First-principles data

Compound  Theory  Remark  Result
Pb(111) on GeO2(110) (rutile structure)  r2SCAN+rVV10 with HSE06 band edges  -  barrier height ΦBn -0.105 eV
rhombohedral LaCuO₃(10-14)/cubic SrTiO₃(110) stack  r2SCAN+rVV10 with HSE06 band edges  this method failed a lab check: a barrier's change between two metals on one substrate  barrier height ΦBn 1.86 eV; barrier height ΦBp 1.47 eV
Fd-3m LiZn(100) on P63/mmc MgMoN2(10-14), fit 2  r2SCAN+rVV10 with HSE06 band edges  this method failed a lab check: a barrier's change between two metals on one substrate  barrier height ΦBn 1.19 eV; barrier height ΦBp 0.0873 eV
monolayer phosphorene on As(0001)  r2SCAN+rVV10 with HSE06 band edges  this method failed a lab check: a barrier's change between two contacts, against spectra  barrier height ΦBn 0.576 eV; barrier height ΦBp 0.941 eV